Calculated properties

formula  system  method  remark  C 1s XPS chemical shift vs. C bonded to H and 2 C in the free acetylacetone (Hacac) molecule [eV]
hydroxylated β-Ga2O3(010) (5.8 terminal OH/nm², 5.8 bridging OH/nm²)  C atom (in C5H7O2; bonded to H and 2 C) of reacted acetylacetone (enol) (split into C5H7O2 (on Ga) and H (on O)), adsorbed at a surface density of 0.73 × 10¹⁴ per cm²  HSE06 ΔSCF on r2SCAN+rVV10 geometries  not checked against measurements; other products may be lower  -0.68